Simulation summary

Formula & Symmetry & System & Method & Remark & ²⁷Al isotropic hyperfine coupling constant [MHz] & Axial part b of the aluminum-27 hyperfine interaction (A∥ = A$_{iso}$ + 2b) [MHz] \\
\hline
aluminum nitride (AlN) & - & Ca$_{\mathrm{Al}}$–C$_{\mathrm{N}}$ pair, charge +1, spin 1/2, about Cs symmetry, nucleus: Al with 4 N at 1.86 to 1.94 Å, 1.94 Å from the atom with the most spin & DD-PBE0 on HSE06 geometries & this charge is never the stable one; the isotropic part lacks core polarization & -22.0 & 0.94 \\
alpha-aluminum oxide & #167 & Zr$_{\mathrm{Al}}$–Zn$_{\mathrm{Al}}$ pair, charge -1, spin 1/2, about C1 symmetry, nucleus: Al with 6 O at 1.81 to 2.00 Å, 3.29 Å from the atom with the most spin & r2SCAN on HSE06 geometries & the isotropic part lacks core polarization & 15.8 & 0.79 \\